Calculated properties

Compound & Case & Theory & Remark & Mean tilt of the tails from the surface normal [degrees] \\
\hline
bare Au(111) & ordered monolayer of the alcohol C18H38O (R-OH → RO* + ½ H2, R = octadecyl), 3.92 molecules per nm², 2 per cell & rev-vdW-DF2 & this kind of calculation missed its lab check; such tilts were far too large; without the herringbone reconstruction & 48 \\
uncoated TiC(100) substrate & ordered monolayer of the carboxylic acid C5H10O2 (R-COOH → RCOO* + ½ H2, R = butyl), 4.29 molecules/nm², 2 per cell & rev-vdW-DF2 & this kind of calculation missed its lab check; such tilts were far too large & 50 \\
bare AlN(10-10) & ordered monolayer of the carboxylic acid C12H22O2 (R-COOH → RCOO* + H*, R = undec-10-enyl, H* on a surface anion), 4.32 molecules per nm², 2 per cell & rev-vdW-DF2 & this kind of calculation missed its lab check; such tilts were far too large & 35.5 \\
(110) face of bare tantalum & ordered monolayer of the carboxylic acid C7H6O2 (R-COOH → RCOO* + ½ H2, R = phenyl), 4.35 molecules/nm², 2 per cell & rev-vdW-DF2 & this kind of calculation missed its lab check; such tilts were far too large; a carboxylate has bent over, and binds through its carbon too & 20 \\
clean monoclinic ZrO2(001) & ordered monolayer of the amine C10H6F17N (R-NH2 → RNH2*, R = 1H,1H,2H,2H-perfluorodecyl), 2.48 molecules/nm², 2 per cell & rev-vdW-DF2 & this kind of calculation missed its lab check; such tilts were far too large; includes a rearrangement of the surface & 52 \\
Si(111), with one H on each top Si atom & ordered monolayer of the alkene C8H3F5 (Si-H* + R-CH=CH2 → Si-CH2CH2R*, R = pentafluorophenyl), 3.91 molecules per nm², 2 per cell & rev-vdW-DF2 & this kind of calculation missed its lab check; such tilts were far too large & 13 \\
bare rutile SnO2(110) & ordered monolayer of the phosphonic acid C4H11O3P (R-PO(OH)2 → RPO3H* + H*, R = butyl, H* on a surface anion), 4.66 molecules per nm², 2 per cell & rev-vdW-DF2 & this kind of calculation missed its lab check; sensitive to the slab's thickness; such tilts were far too large; not every molecule is bonded to the surface; protons moved, so the layer isn't quite the equation's product & 35.5 \\
bare θ-TaN(0001), ending in Ta & ordered monolayer of the phosphonic acid C8H19O3P (R-PO(OH)2 → RPO3H* + ½ H2, R = octyl), 3.84 molecules/nm², 2 per cell & rev-vdW-DF2 & this kind of calculation missed its lab check; such tilts were far too large; a head's P has sunk onto the metal, so it's no plain phosphonate; a packing that reacted further is lower, so the layer may not last; a proton has passed between the heads, so the equation gives their average form & 47 \\